When the titanium interstitial in zinc-blende BN (charge state q = 0) is calculated with PBEsol (remark: from a small supercell, whose images affect the defect strongly), the titanium–boron distance for the 3 closest boron neighbors is 1.89 Å, the longitudinal force constant ΦL(Ti–B) for the 3 B atoms nearest to Ti is 19.9 eV/Å², the distance between Ti and its 4th closest B neighbour is 1.89 Å, the spring constant along the line from titanium to the 4th closest boron atom is 26.4 eV/Å², the titanium–nitrogen distance for the 3 closest nitrogen neighbors is 1.91 Å and the longitudinal force constant ΦL(Ti–N) for the 3 N atoms nearest to Ti is 17.0 eV/Å².